a-InGaZnO (In:Ga:Zn = 2:1:3), Zn atom (neighbours O at 1.95, 1.96 and 2.00 Å; H at 1.66 Å; nearest metal Zn at 2.76 Å; 1.66 Å from the defect) at an O vacancy holding one H (charge +1; as H on metal; the missing O was bonded to 1 Ga and 3 Zn; nearest metals Zn at 1.8 Å, Zn at 2.0 Å, Zn at 2.3 Å, Ga at 2.9 Å and Zn at 3.4 Å) | LAK on r2SCAN geometries (remark: such values missed their lab check; a learned potential made the glass) | C_Q(⁶⁷Zn) 9.3 MHz | quadrupolar asymmetry parameter ηQ 0.68
a-InGaZnO (In:Ga:Zn = 1:4:1), Zn atom (neighbours O at 1.96, 2.04, 2.04, 2.07 and 2.25 Å; nearest metal Ga at 3.03 Å; 3.2 Å from the defect) at an O vacancy (charge +2; the missing O was bonded to 1 In, 2 Ga and 1 Zn; nearest metals In at 2.4 Å, Ga at 2.5 Å, Zn at 2.7 Å, Ga at 2.8 Å and Zn at 3.2 Å) | DFT-r2SCAN (remark: such values missed their lab check; a learned potential made the glass; includes a lasting rearrangement of the glass) | C_Q(⁶⁷Zn) -10.9 MHz | quadrupolar asymmetry parameter ηQ 0.47
amorphous ternary oxide containing indium and zinc in a mole ratio of 2 to 1, Zn atom (bonded to 4 O; to 5 O without the defect; 2.41 Å from the defect) at an O vacancy (charge +2; the missing O was bonded to 3 In and 1 Zn; nearest metals In at 2.0 Å, Zn at 2.4 Å, In at 2.5 Å, In at 2.6 Å and Zn at 3.2 Å) | LAK on r2SCAN geometries (remark: such values missed their lab check; a learned potential made the glass) | C_Q(⁶⁷Zn) -21.4 MHz
amorphous ternary oxide containing indium and zinc in a mole ratio of 1 to 2, Zn atom (bonded to 4 O; 3.45 Å from the defect) at an O vacancy holding one H (charge +1; as H on metal; the missing O was bonded to 3 In and 2 Zn; nearest metals Zn at 1.9 Å, In at 2.1 Å, In at 2.5 Å, In at 2.7 Å and Zn at 2.7 Å) | HSE06 on r2SCAN geometries (remark: such values missed their lab check; a learned potential made the glass) | C_Q(⁶⁷Zn) 22.9 MHz
amorphous ternary oxide containing indium and zinc in a mole ratio of 5 to 1, Zn atom (bonded to 4 O at 1.92 to 2.07 Å), quenched, defect-free, sample ID 6 | HSE06 on r2SCAN geometries (remark: such values missed their lab check; a learned potential made the glass) | C_Q(⁶⁷Zn) -23.6 MHz
amorphous ternary oxide containing gallium and zinc in a mole ratio of 1 to 2, Zn atom (bonded to 4 O at 1.86 to 2.05 Å), quenched, defect-free, sample ID 5 | DFT-r2SCAN (remark: such values missed their lab check; a learned potential made the glass; the sign means little, as η is near 1) | C_Q(⁶⁷Zn) 21.0 MHz | quadrupolar asymmetry parameter ηQ 0.91
amorphous ternary oxide containing indium and zinc in a mole ratio of 1 to 5, Zn atom (bonded to 4 O; to 5 O without the defect; 3.77 Å from the defect) at interstitial H (charge -1; as a hydroxyl; nearest metals Zn at 2.2 Å, Zn at 2.3 Å, Zn at 2.4 Å, Zn at 2.4 Å and Zn at 2.5 Å) | DFT-r2SCAN (remark: such values missed their lab check; a learned potential made the glass; metals trap two of the electrons, and in HSE06 such forms are almost never as stable as charge +1; includes a lasting rearrangement of the glass) | C_Q(⁶⁷Zn) -13.4 MHz | quadrupolar asymmetry parameter ηQ 0.41
amorphous ternary oxide containing gallium and zinc in a mole ratio of 1 to 1, Zn atom (bonded to 4 O; 3.65 Å from the defect) (the higher in coupling of 2 such) at interstitial H (charge +1; as a hydroxyl; nearest metals Ga at 2.4 Å, Zn at 2.4 Å, Ga at 3.0 Å, Zn at 3.1 Å and Zn at 3.5 Å) | DFT-r2SCAN (remark: such values missed their lab check; a learned potential made the glass) | C_Q(⁶⁷Zn) 16.0 MHz | quadrupolar asymmetry parameter ηQ 0.22
a-InGaZnO (In:Ga:Zn = 1:1:4), Zn atom (bonded to 4 O; 2.60 Å from the defect) at interstitial H (charge -1; as a hydroxyl; nearest metals Ga at 2.5 Å, Zn at 2.6 Å, Zn at 2.6 Å, Zn at 2.9 Å and Ga at 2.9 Å) | DFT-r2SCAN (remark: such values missed their lab check; a learned potential made the glass; it may ionize in a larger cell; metals trap two of the electrons, and in HSE06 such forms are almost never as stable as charge +1) | C_Q(⁶⁷Zn) 26.4 MHz | quadrupolar asymmetry parameter ηQ 0.30
amorphous ternary oxide containing indium and zinc in a mole ratio of 1 to 1, Zn atom (bonded to 4 O; 3.20 Å from the defect) at an O vacancy (charge 0; the missing O was bonded to 3 In; nearest metals In at 2.0 Å, In at 2.3 Å, In at 2.6 Å, Zn at 3.2 Å and Zn at 3.3 Å) | DFT-r2SCAN (remark: such values missed their lab check; a learned potential made the glass; it may ionize in a larger cell) | C_Q(⁶⁷Zn) 22.1 MHz | quadrupolar asymmetry parameter ηQ 0.68
a-InGaZnO (In:Ga:Zn = 1:3:6), Zn atom (bonded to 4 O; 3.65 Å from the defect) at interstitial H (charge -1; as H on metal; nearest metals Zn at 1.7 Å, Zn at 1.8 Å, Zn at 1.9 Å, Zn at 2.4 Å and Ga at 3.1 Å) | LAK on r2SCAN geometries (remark: such values missed their lab check; a learned potential made the glass; usually not the lowest form at this charge; includes a lasting rearrangement of the glass) | C_Q(⁶⁷Zn) 35.1 MHz
amorphous ternary oxide containing gallium and zinc in a mole ratio of 1 to 5, Zn atom (with a share of the trapped electrons; neighbours O at 1.95, 1.97 and 2.06 Å; nearest metal Zn at 2.52 Å; 4.14 Å from the defect) at interstitial H (charge -1; as a hydroxyl; nearest metals Zn at 2.3 Å, Zn at 2.4 Å, Zn at 2.6 Å, Ga at 2.6 Å and Zn at 2.6 Å) | LAK on r2SCAN geometries (remark: such values missed their lab check; a learned potential made the glass; metals trap two of the electrons, and in HSE06 such forms are almost never as stable as charge +1; includes a lasting rearrangement of the glass) | C_Q(⁶⁷Zn) 15.8 MHz | quadrupolar asymmetry parameter ηQ 0.78
amorphous ternary oxide containing indium and zinc in a mole ratio of 1 to 3, Zn atom (bonded to 4 O; 2.51 Å from the defect) at interstitial H (charge -1; as a hydroxyl; nearest metals Zn at 2.5 Å, Zn at 2.6 Å, Zn at 2.7 Å, Zn at 2.7 Å and In at 2.9 Å) | DFT-r2SCAN (remark: such values missed their lab check; a learned potential made the glass; it may ionize in a larger cell; metals trap two of the electrons, and in HSE06 such forms are almost never as stable as charge +1; includes a lasting rearrangement of the glass) | C_Q(⁶⁷Zn) 43.4 MHz | quadrupolar asymmetry parameter ηQ 0.66
amorphous In-Ga-Zn oxide (In:Ga:Zn = 5:1:6), Zn atom (bonded to 3 O and 1 H; to 4 O without the defect; 1.98 Å from the defect) at an O vacancy holding two H (charge +2; as one H on metal and a hydroxyl; the missing O was bonded to 4 Zn; nearest metals Zn at 1.9 Å, Zn at 1.9 Å, Zn at 2.0 Å, Zn at 2.0 Å and Ga at 3.6 Å) | HSE06 on r2SCAN geometries (remark: such values missed their lab check; a learned potential made the glass) | C_Q(⁶⁷Zn) 31.3 MHz
amorphous InGaZnO₄ (a-InGaZnO₄), Zn atom (with a share of the trapped electrons; neighbours O at 1.94, 2.02 and 2.11 Å; nearest metal Ga at 2.58 Å; 1.56 Å from the defect) at an O vacancy with one H 2.3 Å away (charge -1; as H on metal; the missing O was bonded to 1 In and 2 Ga; the metals nearest to the vacant site are Ga at 1.5 Å, Zn at 1.6 Å, Zn at 2.3 Å, Ga at 2.5 Å and Ga at 3.0 Å) | DFT-r2SCAN (remark: such values missed their lab check; a learned potential made the glass; metals trap two of the electrons, and in HSE06 such forms are almost never as stable as charge +1) | C_Q(⁶⁷Zn) -15.3 MHz | quadrupolar asymmetry parameter ηQ 0.83
amorphous In-Ga-Zn oxide (In:Ga:Zn = 10:1:1), Zn atom (bonded to 5 O at 2.01 to 2.44 Å), defect-free, quenched sample 6 | HSE06 on r2SCAN geometries (remark: such values missed their lab check; a learned potential made the glass) | C_Q(⁶⁷Zn) -16.7 MHz